At the r2SCAN+U and HSE06 level, monoclinic V2ZrO6 [Cm] shows a static dielectric constant of 30.8.

According to r2SCAN, CaSbF5 [Cc] has a spontaneous polarisation of 29.8 μC/cm², a switching barrier upper bound of 78.9 meV/atom, a polar well depth upper bound of 18.9 meV/atom, an ideal switching field upper bound of 92.4 MV/cm and a non-polar reference's energy above the crystal of 18.9 meV/atom.